Calculated properties

GW (G0W0@PBE) predicts that tetragonal tungstic oxide in P4/nmm, tetragonal (-1% (001) biaxial strain) has a computed band gap of 1.18 eV. When unstrained WO3 (phase not stated) is measured, the band gap is 2.7 eV (indirect, approximate).
HSE06 predicts that a freestanding sheet of phosphorus(III) oxide has a computed band gap of 5.41 eV.
mBJ predicts that Zn5S3Se2 in Cm, monoclinic (+3% [001] uniaxial strain) has a computed band gap of 3.03 eV.
HSE06@PBE gives Ga2PAs in P3m1, trigonal a computed band gap of 1.80 eV. As measured, GaP0.5As0.5 (alloy, F-43m) has a band gap of 2.05 eV.
PBEsol predicts that LaSn2TaO6 in C2/m has a computed band gap of 1.46 eV.
PBEsol0 gives Ca2ZrSnO6 in I4/m (on the lattice of Ca2ZrTiO6) a computed band gap of 6.80 eV.
PBEsol+D3 gives digold trioxide in Fdd2, orthorhombic a computed band gap of 0.83 eV.
LDA gives Ga5Al3Se8 in P3m1 a computed band gap of 0.81 eV.
WC predicts that SrTiO3 in P4mm has a computed band gap of 1.86 eV. Experiment gives SrTiO3 (cubic perovskite, Pm-3m) a band gap of 3.2 eV.
AM05 predicts that Na2TaNbO6 in R3 (+1.5% biaxial strain in the (0001) plane, other dimensions held) has a computed band gap of 4.15 eV.
LDA gives MgCd4O5 in Cm (at 2.5 GPa) (remark: doubtful: the gap is so narrow that the bands may be crossed or inverted) a computed band gap of 0.08 eV.
WC gives SnSiO4 in C2221 a computed band gap of 3.05 eV.
PBE predicts that RuPdZn2 in Pmm2 (+1% biaxial strain in the (010) plane, other dimensions held) has a computed band gap of 0.00 eV.
HSE06 gives rutile SnO2 in P42/mnm a computed band gap of 2.65 eV. In the lab, SnO2 (P42/mnm) shows a band gap of 3.5 eV (approximate).
GW (G0W0@PBE) gives InGaAl2O6 in R3, rhombohedral (under 2.5 GPa pressure) a computed band gap of 5.33 eV.
PBE gives WTaS2Se2 in P-6m2, hexagonal (sheared by +3.38% between the [11-20] and [0001] axes) a computed band gap of 0.00 eV.
r2SCAN+D3(BJ) predicts that Ga2AlBAs4 in P3m1, trigonal (-3% [1-100] uniaxial strain) has a computed band gap of 0.19 eV.
BLYP predicts that MnSnCl6 in R3, rhombohedral has a computed band gap of 1.07 eV.
LDA gives Ti2TaCo3 in Cm, monoclinic a computed band gap of 0.00 eV.
PBEsol predicts that TiPdSi2 in P2_1/m, monoclinic ((100) biaxial strain, ε∥ = +2.4%, ε⊥ = 0) has a computed band gap of 0.00 eV.
PBE predicts that Sr2TiIrO6 in P4/mcc, tetragonal has a computed band gap of 0.00 eV.
PBE gives β-rhenium(IV) chloride in P2/c, monoclinic a computed band gap of 0.30 eV.
GW (G0W0@PBEsol) predicts that AlB3N4 in P-43m, cubic (+1.5% [111] uniaxial strain) has a computed band gap of 5.05 eV.
PBEsol predicts that BiAlO3 in R3m has a computed band gap of 2.41 eV.